Simulation summary

## PdCrO4 in I4_1md
r²SCAN results
magnetic moment per atom: 0.3 μ_B/atom